formula	system	method	remark	activation energy from the adsorbed reactant [eV]
the reaction MoOCl4* → MoCl4* + O* on Mo(110) precovered with 10.7 O per nm²	1.12 nm² cell	RPBE//rev-vdW-DF2	the layer rearranges into a higher form than its reference, and a lower one may exist; a pose with a barely broken bond is lower; an adsorbed state may be short-lived; it may split as it lands; the layer has a lower arrangement that the search missed; the barrier may be far too high, as the path may not begin at the reactant's lowest pose	1.06